Calculated properties

BaCaTi2O6 in P4/mmm, -1.2% biaxial strain in the (110) plane by LDA → volume per atom 11 Å³ per atom